Q: What does HSE give for Mg4Te2SeS (space group I-42m)?
A: The theoretical smallest valence-to-conduction band separation at the same k-point is 2.73 eV and the theoretical energy gap including spin-orbit interaction is 2.48 eV.